HSE06 + Boltzmann transport with a constant mean free path run on PtLuP [P-6m2], cell and coordinates from the r²SCAN meta-GGA (remark: the same calculation in r2SCAN missed its lab check; the lattice has imaginary phonons at 295 K in one or more functionals; a component's sign depends on the scattering that is assumed) finished: ordinary weak-field Hall coefficient at 295 K (negative if electron-like) (field along a) = -0.460 ×10⁻¹⁰ m³/C, ordinary weak-field Hall coefficient at 295 K (negative if electron-like) (field along c) = 11.6 ×10⁻¹⁰ m³/C, ordinary weak-field Hall coefficient at 295 K (negative if electron-like) (averaged over directions) = 3.56 ×10⁻¹⁰ m³/C
r2SCAN + spin-orbit coupling + Boltzmann transport with a constant relaxation time run on Ga3Pd5 [Pbam], r2SCAN cell and atomic positions, with b > a > c (remark: the same calculation in r2SCAN missed its lab check on Hall coefficients for a constant mean free path; a component's sign depends on the scattering that is assumed) finished: ordinary weak-field Hall coefficient at 295 K (negative if electron-like) (field along a) = 0.601 ×10⁻¹⁰ m³/C, ordinary weak-field Hall coefficient at 295 K (negative if electron-like) (field along b) = 0.964 ×10⁻¹⁰ m³/C, ordinary weak-field Hall coefficient at 295 K (negative if electron-like) (field along c) = -1.70 ×10⁻¹⁰ m³/C, ordinary weak-field Hall coefficient at 295 K (negative if electron-like) (averaged over directions) = -0.045 ×10⁻¹⁰ m³/C
r2SCAN + Boltzmann transport with a constant relaxation time run on Sn6Nb6Y [P6/mmm], cell and coordinates from the r²SCAN meta-GGA (remark: this method missed its lab check on Hall coefficients for a constant mean free path) finished: ordinary weak-field Hall coefficient at 295 K (negative if electron-like) (field along a) = -3.60 ×10⁻¹⁰ m³/C, ordinary weak-field Hall coefficient at 295 K (negative if electron-like) (field along c) = 8.29 ×10⁻¹⁰ m³/C, ordinary weak-field Hall coefficient at 295 K (negative if electron-like) (averaged over directions) = 0.364 ×10⁻¹⁰ m³/C
LAK + Boltzmann transport with a constant relaxation time run on GaMgY [P-62m], cell and coordinates from the r²SCAN meta-GGA (remark: the same calculation in r2SCAN missed its lab check on Hall coefficients for a constant mean free path; the mean Hall coefficient's sign depends on the scattering that is assumed; so anisotropic that a polycrystal's value can lie far from the mean) finished: ordinary weak-field Hall coefficient at 295 K (negative if electron-like) (field along a) = -21.3 ×10⁻¹⁰ m³/C, ordinary weak-field Hall coefficient at 295 K (negative if electron-like) (field along c) = 197 ×10⁻¹⁰ m³/C, ordinary weak-field Hall coefficient at 295 K (negative if electron-like) (averaged over directions) = 51.6 ×10⁻¹⁰ m³/C
HSE06 + Boltzmann transport with a constant mean free path run on FeSi-type AlPd, cell and coordinates from the r²SCAN meta-GGA (remark: the same calculation in r2SCAN missed its lab check) finished: ordinary weak-field Hall coefficient at 295 K (negative if electron-like) = 7.21 ×10⁻¹⁰ m³/C
r2SCAN + Boltzmann transport with a constant mean free path run on Al3Zr3C5 [P63/mmc], cell and coordinates from the r²SCAN meta-GGA (remark: this method missed its lab check; so anisotropic that a polycrystal's value can lie far from the mean; numerically unsure, as it hardly conducts in one direction) finished: ordinary weak-field Hall coefficient at 295 K (negative if electron-like) (field along a) = -4.73 ×10⁻¹⁰ m³/C, ordinary weak-field Hall coefficient at 295 K (negative if electron-like) (field along c) = -6.34 ×10⁻¹⁰ m³/C, ordinary weak-field Hall coefficient at 295 K (negative if electron-like) (averaged over directions) = -5.26 ×10⁻¹⁰ m³/C
LAK + Boltzmann transport with a constant relaxation time run on A15 Nb3Pt [Pm-3n], r2SCAN structure (remark: the same calculation in r2SCAN missed its lab check on Hall coefficients for a constant mean free path; the lattice has imaginary phonons at 295 K in one or more functionals; the mean Hall coefficient's sign depends on the scattering that is assumed) finished: ordinary weak-field Hall coefficient at 295 K (negative if electron-like) = 2.90 ×10⁻¹⁰ m³/C
r2SCAN + Boltzmann transport with electron-phonon scattering run on epsilon-TaN [P-62m] (remark: this method missed its lab check on Hall coefficients for a constant mean free path) finished: ordinary weak-field Hall coefficient at 295 K (negative if electron-like) (field along a) = 4.66 ×10⁻¹⁰ m³/C, ordinary weak-field Hall coefficient at 295 K (negative if electron-like) (field along c) = -5.29 ×10⁻¹⁰ m³/C, ordinary weak-field Hall coefficient at 295 K (negative if electron-like) (averaged over directions) = 1.34 ×10⁻¹⁰ m³/C, phonon-limited Hall mobility at 295 K (from the means over directions) = 12 cm²/(V s)
r2SCAN + Boltzmann transport with a constant relaxation time run on Rh3Te4 [C2/m], crystal structure from r²SCAN, cell edges b, c, a in order of increasing length (remark: this method missed its lab check on Hall coefficients for a constant mean free path; a component's sign depends on the scattering that is assumed) finished: ordinary weak-field Hall coefficient at 295 K (negative if electron-like) (averaged over directions) = 2.00 ×10⁻¹⁰ m³/C
LAK + Boltzmann transport with a constant mean free path run on NiAs-type CuSn [P63/mmc], r2SCAN structure (remark: the same calculation in r2SCAN missed its lab check) finished: ordinary weak-field Hall coefficient at 295 K (negative if electron-like) (field along a) = -0.201 ×10⁻¹⁰ m³/C, ordinary weak-field Hall coefficient at 295 K (negative if electron-like) (field along c) = -0.833 ×10⁻¹⁰ m³/C, ordinary weak-field Hall coefficient at 295 K (negative if electron-like) (averaged over directions) = -0.412 ×10⁻¹⁰ m³/C
PBEsol + Boltzmann transport with a constant mean free path run on LuNi2B2C [I4/mmm], r2SCAN structure (remark: the same calculation in r2SCAN missed its lab check) finished: ordinary weak-field Hall coefficient at 295 K (negative if electron-like) (field along a) = -2.67 ×10⁻¹⁰ m³/C, ordinary weak-field Hall coefficient at 295 K (negative if electron-like) (field along c) = -3.08 ×10⁻¹⁰ m³/C, ordinary weak-field Hall coefficient at 295 K (negative if electron-like) (averaged over directions) = -2.81 ×10⁻¹⁰ m³/C
PBEsol + Boltzmann transport with a constant mean free path run on Lu5Si3 [P63/mcm], cell and coordinates from the r²SCAN meta-GGA (remark: the same calculation in r2SCAN missed its lab check) finished: ordinary weak-field Hall coefficient at 295 K (negative if electron-like) (field along a) = -4.30 ×10⁻¹⁰ m³/C, ordinary weak-field Hall coefficient at 295 K (negative if electron-like) (field along c) = -28.0 ×10⁻¹⁰ m³/C, ordinary weak-field Hall coefficient at 295 K (negative if electron-like) (averaged over directions) = -12.2 ×10⁻¹⁰ m³/C
PBEsol + Boltzmann transport with a constant relaxation time run on PtZrGe [Pnma], after r2SCAN structural relaxation, unit cell with b < a < c (remark: the same calculation in r2SCAN missed its lab check on Hall coefficients for a constant mean free path; its Fermi surface is small, so slight doping could change this greatly) finished: ordinary weak-field Hall coefficient at 295 K (negative if electron-like) (field along a) = -166 ×10⁻¹⁰ m³/C, ordinary weak-field Hall coefficient at 295 K (negative if electron-like) (field along b) = 36.4 ×10⁻¹⁰ m³/C, ordinary weak-field Hall coefficient at 295 K (negative if electron-like) (field along c) = 80.6 ×10⁻¹⁰ m³/C, ordinary weak-field Hall coefficient at 295 K (negative if electron-like) (averaged over directions) = -16.5 ×10⁻¹⁰ m³/C
HSE06 + Boltzmann transport with a constant mean free path run on Cu2ZrP2 [P-3m1], cell and coordinates from the r²SCAN meta-GGA (remark: the same calculation in r2SCAN missed its lab check; the mean Hall coefficient's sign depends on the scattering that is assumed) finished: ordinary weak-field Hall coefficient at 295 K (negative if electron-like) (field along a) = -10.1 ×10⁻¹⁰ m³/C, ordinary weak-field Hall coefficient at 295 K (negative if electron-like) (field along c) = 12.1 ×10⁻¹⁰ m³/C, ordinary weak-field Hall coefficient at 295 K (negative if electron-like) (averaged over directions) = -2.68 ×10⁻¹⁰ m³/C
HSE06 + Boltzmann transport with a constant relaxation time run on bcc Tl, cell and coordinates from the r²SCAN meta-GGA (remark: the same calculation in r2SCAN missed its lab check on Hall coefficients for a constant mean free path; the lattice has imaginary phonons at 295 K in one or more functionals) finished: ordinary weak-field Hall coefficient at 295 K (negative if electron-like) = -0.715 ×10⁻¹⁰ m³/C
LAK + Boltzmann transport with a constant relaxation time run on Pd2BaP2 [P4/mmm], cell and coordinates from the r²SCAN meta-GGA (remark: the same calculation in r2SCAN missed its lab check on Hall coefficients for a constant mean free path; so anisotropic that a polycrystal's value can lie far from the mean) finished: ordinary weak-field Hall coefficient at 295 K (negative if electron-like) (field along a) = 3.91 ×10⁻¹⁰ m³/C, ordinary weak-field Hall coefficient at 295 K (negative if electron-like) (field along c) = -0.613 ×10⁻¹⁰ m³/C, ordinary weak-field Hall coefficient at 295 K (negative if electron-like) (averaged over directions) = 2.40 ×10⁻¹⁰ m³/C